Computed values

We ran PET-OMat-S (machine-learned potential) on IrNi₃Si₂ [P3̄m1, #164] and found that its formation energy from the elements is -0.49 eV atom⁻¹.

We ran LAK on Au2Pb [Fd-3m] and found that its calculated bandgap is 0.00 eV. In the lab, Au2Pb (Fd-3m) shows a band gap of 0 eV (a metal, no gap).

When ordered MoSe₀.₅Te₁.₅ [P3m1, #156] is calculated with HSE06@PBE, the calculated bandgap is 1.02 eV.

When B₂AsSb [P3m1, #156] is calculated with DFT (PBEsol), the V/N is 15.8 Å3/atom.